DFT results

| compound | symmetry | system | functional | remark | result |
|---|---|---|---|---|---|
| gas-phase reaction e + TaH2F → TaH2 + F⁺ + 2e | - | - | B2GP-PLYP-D3(BJ)//ωB97X-D3(BJ) | not checked against measurements; a ground state's spin is unsure | thermochemical threshold energy at 0 K 24.29 eV |
| orthorhombic NiSi | Pnma | MnP-type structure, axes b < a < c, in compression along [001], other stresses relaxed | RPBE | not checked against measurements; the structure may change to another form before the highest stress; the functionals may not fail in the same way; not well converged with the k-mesh, so an early peak may not be real; the crystal gives way abruptly | ideal compressive strength (first peak of the true stress) 26.6 GPa; engineering compressive strain at the peak stress 26 % |
| non-crystalline In–Ga–Zn oxide with [In]:[Ga]:[Zn] = 1:3:6 | - | Ga atom (neighbours O at 1.86, 1.88, 1.92, 1.95 and 2.07 Å; nearest metal Zn at 2.79 Å; 4.07 Å from the defect) at an O vacancy (charge +1; the missing O was bonded to 2 Ga and 1 Zn; nearest metals Ga at 1.6 Å, Ga at 1.8 Å, Zn at 2.5 Å, Ga at 3.4 Å and Zn at 3.5 Å) | LAK on r2SCAN geometries | not checked against measurements; a learned potential made the glass; the isotropic part lacks core polarization; this form is never the stable one in HSE06 | isotropic ⁶⁹Ga hyperfine coupling -22.1 MHz; principal ⁶⁹Ga hyperfine value (smallest in size) -21.6 MHz; principal ⁶⁹Ga hyperfine value (middle in size) -22.1 MHz; principal ⁶⁹Ga hyperfine value (largest in size) -22.5 MHz |
| the aqueous cleavage of the Si-O bond of SiF3-OSi(OH)3 (a cluster model of SiO2) by water (helped by H2SO4) | - | 3 further explicit waters, etchant at 1 mol/L, its parts already together, associative path | ωB97M-V/C-PCM//B3LYP-D4 | this method missed its lab check | Gibbs energy of the product complex relative to the separated reactants (25 °C) 38.0 kJ/mol |